DFT results

crystal  space group  system  method  remark  result
Sc2TaNbO8  Cm  -  MACE-MPA-0 (machine-learned potential)  -  cell volume per atom 13.1 Å³ per atom
gallium monophosphide  -  slab cut parallel to the (112̄0) plane, about 8 Å thick, with Sb for the outermost P  PBE  -  ionization potential 4.94 eV
W2MoGeSi5  Cm  (010) surface, 6.8 Å film  r2SCAN  -  density of states within about 0.2 eV of the Fermi energy 0.665 states/eV per atom
TiSnSe2Te2  Pm  -  LDA  doubtful: it includes the strain energy of another functional's geometry  formation energy -0.54 eV/atom